{"formula": "orthorhombic ordered Si0.5Ge0.5", "sg": "Pmma, #51", "case": "4 + 4 superlattice", "xc": "SevenNet-0 (machine-learned potential)", "polycrystalline shear modulus in the Voigt-Reuss-Hill approximation [GPa]": 27.75, "E_Hill [GPa]": 73.24}
{"formula": "tetragonal AlCuNiTi", "sg": "P4mm, #99", "xc": "DFT-PBE", "computed bandgap [eV]": 0.00}
{"formula": "tetragonal perovskite KNbO3", "xc": "BLYP", "remark": "doubtful", "hole effective mass (harmonic mean over directions) [m_0]": 1.605}
{"formula": "In3GaAl2As6", "sg": "P-4m2", "xc": "MACE-MPA-0 (machine-learned potential)", "enthalpy of formation [eV/atom]": -0.32}
{"formula": "VCrS4", "sg": "P2221", "case": "2 + 2 superlattice", "xc": "MACE-MPA-0 (machine-learned potential)", "volume per atom [Å³ per atom]": 24.0}
{"formula": "monoclinic ordered In0.5Ga0.25Al0.25P", "sg": "Cm, #8", "xc": "DFT-PBEsol", "unit-cell edge length a [angstrom]": 13.31, "b [angstrom]": 4.007, "lattice parameter c [angstrom]": 6.932, "ρ [g/cm³]": 4.106, "mean NN distance [angstrom]": 2.405, "angle β between the conventional lattice vectors a and c [deg]": 100.0}
{"formula": "tetragonal BiLiTe2", "sg": "I4_1/amd, #141", "xc": "DFT-r2SCAN", "remark": "doubtful", "hole effective mass (harmonic mean over directions) [m_0]": 0.479}
{"formula": "TaNbW2S4Se4", "sg": "Pm", "case": "2 + 2 superlattice", "xc": "rev-vdW-DF2", "N(E) within ~0.4 eV of EF [states/eV per atom]": 0.440}
{"formula": "MoSe2", "case": "sheet, two layers, turned 180°, Se over a hollow", "xc": "HSE06@PBE", "EA [eV]": 3.55}
{"formula": "Br2Fe", "case": "2D sheet, two layers, parallel, Br over a deeper Br", "xc": "rev-vdW-DF2", "electron work function [eV]": 5.42}
{"formula": "MoS2", "case": "2D sheet, two layers, parallel, S over S", "xc": "LAK", "valence band maximum below the vacuum level [eV]": 5.91}
{"formula": "PtS2", "case": "sheet", "xc": "DFT-HSE06", "computed Eg (direct) [eV]": 2.908}